Compound  Case  Method  Remark  Mean Z* of Ce [e]  Mean Z* of Hf [e]  Mean Z* of O [e]
tetragonal (P42/nmc) HfO2 with Ce on 12.5% of the cation sites  clamped to the polar phase's (001) plane at -2% biaxial strain, in its own lowest orientation, one quasi-random Hf28Ce4O64 cell  r2SCAN+rVV10  the tetragonal cell is distorted, and is tetragonal only on average; the cell is held, and may deform if free  5.39  5.28  -2.65